First-principles data

Calculations on a P-for-S substitution (site 3 of 3) in Pb<sub>4</sub>S<sub>3</sub>Se (space group Cmmm) (on 1 of 12 sublattice sites) with LDA yield a substitution energy of 1.72 eV.